Computed values

When CoCuSi4 in R-3m is calculated with DFT-PBE, the lattice parameter a is 3.883 Å and the c is 18.99 Å.
When the Ba_K defect (10-fold site) in K4CdAs2 in R-3m (on 1 of 16 sublattice sites) is calculated with DFT (r2SCAN), the lattice parameter a is 5.786 Å, the c is 27.79 Å, the average bond length at the dopant site (10 nearest neighbors) is 3.766 Å and the per-atom volume change ΔV/V0 is -0.267 %.
When the Bi_Hf defect (next to 3 C and 3 N) in Hf2ZrCN2 in P3m1 (on 1 of 8 sublattice sites) is calculated with DFT (r2SCAN) (remark: doubtful), the substitution energy is 7.22 eV.
We ran DFT (LDA) on Na3In2CoO6 in C2/m and found that its E_mix (ref. NaCoO2 and NaInO2, both R-3m) is 52.03 meV/atom.
We ran MACE-MPA-0 (machine-learned potential) on the (100) surface of Rb2CdCl4 in I4/mmm (7.8 Å film) and found that its surface energy per unit area is 0.19 J/m².
When the (100) surface of HfTiGe2Si2 in C2 (6.6 Å film) is calculated with SevenNet-l3i5 (machine-learned potential), the surface energy per unit area is 1.35 J/m².
When WMoO6 in Pmc21 is calculated with rev-vdW-DF2, the average electron effective mass is 0.80 mₑ.
When Co3S4 in I41/amd is calculated with DFT (r2SCAN), the D(E) averaged from about 0.4 eV below to about 0.4 eV above EF is 0.661 states/eV per atom.
When WCu5 in P6322 is calculated with MACE-MPA-0 (machine-learned potential), the lowest ω_opt(Γ) (< 0 if imaginary) is 57.77 cm-1.
When the In_Al defect in AlGaO3 in P-1 (on 1 of 6 sublattice sites) is calculated with DFT-PBEsol, the lattice parameter a is 3.040 Å, the b is 5.798 Å, the c is 6.276 Å, the average bond length at the dopant site (4 nearest neighbors) is 2.015 Å and the per-atom volume change ΔV/V0 is 3.259 %.
When D022 NbAl3 is calculated with DFT-PBE (remark: doubtful: it includes the strain energy of another functional's geometry), the enthalpy of formation is -0.44 eV per atom.
When the P_In^0 defect in NaSrIn3P4 in P-43m (vs. pure elements, 36 atoms/cell) is calculated with SevenNet-0+D3(BJ) (machine-learned potential), the formation enthalpy is 0.78 eV.